DFT results

compound & symmetry & system & theory & formation energy [eV] \\
\hline
SiGe & R3 & neutral Ge vacancy (next to 2 Ge and 2 Si), 32-atom cell, Ge-rich & PBEsol & 1.3 \\